Simulation summary

formula, theory, adatom–Se bond length (shortest) at the most stable site [angstrom], height above the topmost atom of the clean surface at the most stable adsorption site [angstrom], Bader charge q in the most favorable site [e], "abs(ms) of the adatom from Hirshfeld partitioning, lowest-energy adsorption site [μ_B]"
single Au adatom on 3%-biaxially-tensile-strained monolayer WSe2, r²SCAN+rVV10, 2.52, 2.21, -0.13, 0.61